[r²SCAN] ZrPdSi3 (P2/m): interband ε2 (3 eV) = 17, interband ε2 (5 eV) = 11
[r²SCAN + SOC] lead zirconium titanium oxide (Pb3Zr2TiO9) (Cm, #8): valence spin splitting = 13 meV, valence spin splitting coefficient α = 0.39 eV Å, conduction spin splitting = 10 meV, conduction spin splitting coefficient α = 0.22 eV Å
[r²SCAN] LiY3Rh2 intermetallic (P-3m1, #164): plasma frequency = 3.49 eV, rms Fermi velocity = 4.45 ×10⁵ m/s, resistivity times mean free path = 19.0 ×10⁻¹⁶ Ω m², lowest plasma frequency = 3.45 eV, highest plasma frequency = 3.51 eV, resistivity times mean free path along best axis = 18.8 ×10⁻¹⁶ Ω m²
[r²SCAN] Nb5Mo4Cu intermetallic (P4/mmm, #123): interband ε2 (0.5 eV) = 130, interband ε2 (0.75 eV) = 71, interband ε2 (1 eV) = 52, interband ε2 (1.25 eV) = 42, interband ε2 (1.5 eV) = 32, interband ε2 (2 eV) = 26
[r²SCAN] Zr4C2S (R-3m): permittivity at 633 nm (ε1) = 0.01, permittivity at 633 nm (ε2) = 12
[r²SCAN + SOC] chalcopyrite copper aluminum telluride: valence split off energy = 0.49 eV, valence spin splitting = 1 meV, valence spin splitting coefficient α = 0.12 eV Å, conduction spin splitting = 0.00 meV
[r²SCAN+rVV10] rubidium yttrium manganese selenide (RbYMnSe3) (Cmcm, #63): field gradient Vzz (Mn) = -3.23 ×10²¹ V/m², field gradient's asymmetry (Mn) = 0.06, quadrupole coupling size (Mn) = 25.8 MHz, highest NQR line (Mn) = 7.73 MHz
[r²SCAN+rVV10] lithium indium neptunium chloride (LiIn2NpCl6) (C2/m, #12): volume = 27.2 Å³ per atom